DFT results

compound  system  functional  remark  highest harmonic wavenumber [cm-1]
[Ca(C3H2O4)(H2O)7](aq)  square antiprismatic, singlet, ligand bound by 1 carboxyl O; ligand, in any protonation state: malonate  B3LYP-D4/C-PCM with no outer waters  -  3847
aqueous [Ce(C6H5O7)(H2O)6]  capped square antiprismatic, doublet, ligand bound by 1 alcohol OH and 2 carboxyl O, protonated at coordinated alcohol O; ligand, in any protonation state: citrate  B3LYP-D4/C-PCM with no outer waters  -  3839
[Co(CH3O3S)(H2O)5]⁺ in aqueous solution  octahedral, quartet, ligand bound by 1 sulfuryl O; ligand, in any protonation state: methanesulfonate  B3LYP-D4/C-PCM with no outer waters  -  3827
[Fe(CN)4(H2O)2]²⁻ dissolved in water  octahedral, singlet, ligand bound by 4 C; ligand, in any protonation state: cyanide  B3LYP-D4/C-PCM with no outer waters  a species may have a lower form  3833